Simulation summary

| Compound | Symmetry | System | Functional | Remark | Result |
|---|---|---|---|---|---|
| Ba2Zn2SiGe | P-6m2 | - | PBEsol | - | density of states within about 0.2 eV of the Fermi level 0.318 states/eV per atom; shear modulus (Hill average) 31.68 GPa; Young's modulus (Hill average) 77.71 GPa; elastic constant C11 97.82 GPa; elastic constant C12 26.08 GPa; elastic constant C13 27.51 GPa |
| Mn2PtGe | P4/mmm | - | WC | doubtful: the result may owe much to the strain of another method's geometry | density of states within about 0.2 eV of the Fermi level 0.839 states/eV per atom; mean Fermi velocity 2.395 10⁵ m/s; spin polarisation near the Fermi level -44.74 %; largest spin moment on one atom 3.087 μB |
| Rh2CuAl | P4/mmm | - | TM | - | density of states within about 0.2 eV of the Fermi level 0.991 states/eV per atom; mean Fermi velocity 2.748 10⁵ m/s |
| Pd2Au | C2/c | - | BLYP | - | density of states within about 0.2 eV of the Fermi level 1.840 states/eV per atom; energy relative to the I4/mmm structure 22.79 meV/atom |
| Si7C | P-4m2 | under biaxial strain of -2.4% in the (110) plane, other dimensions fixed | r2SCAN | - | density of states within about 0.2 eV of the Fermi level 0.033 states/eV per atom; energy relative to the unstrained cell 17.41 meV/atom; mean in-plane stress, positive in tension -7.022 GPa |
| ordered Mo1.5W1.5Pt | R32 | - | HSE06 | doubtful | density of states within about 0.2 eV of the Fermi level 0.743 states/eV per atom |
| Ta3Ir2In3 | P-62m | - | LDA | - | density of states within about 0.2 eV of the Fermi level 0.532 states/eV per atom |
| Zr3Nb3C4 | C2 | - | HSE06 | - | density of states within about 0.2 eV of the Fermi level 0.491 states/eV per atom |
| La2InSn3Al4 | Amm2 | - | LDA | doubtful | density of states within about 0.2 eV of the Fermi level 0.524 states/eV per atom |
| Pd7Au | Fm-3m | - | HSE06 | - | density of states within about 0.2 eV of the Fermi level 1.490 states/eV per atom |
| Pd3Si2 | R-3m | -1.2% (0001) biaxial strain | HSE06 | - | density of states within about 0.2 eV of the Fermi level 0.307 states/eV per atom; mean in-plane stress, positive in tension -3.121 GPa |
| SrRu2Ge2 | I4/mmm | - | rev-vdW-DF2 | - | density of states within about 0.2 eV of the Fermi level 0.491 states/eV per atom |
| MgScSe2 | R-3m | - | PBEsol | - | density of states within about 0.2 eV of the Fermi level 0.521 states/eV per atom; mean Fermi velocity 3.882 10⁵ m/s; shear modulus (Hill average) 44.16 GPa; Young's modulus (Hill average) 110.5 GPa; elastic constant C11 132.2 GPa; elastic constant C12 41.35 GPa |
| CaNiZnSi2 | I-4m2 | - | MS2 | - | density of states within about 0.2 eV of the Fermi level 0.371 states/eV per atom |
| Ga2NAs | R3m | under 3 GPa pressure | HISS | - | density of states within about 0.2 eV of the Fermi level 0.071 states/eV per atom |
| La2Rh3Pt | R-3m | - | revTPSS | - | density of states within about 0.2 eV of the Fermi level 0.573 states/eV per atom |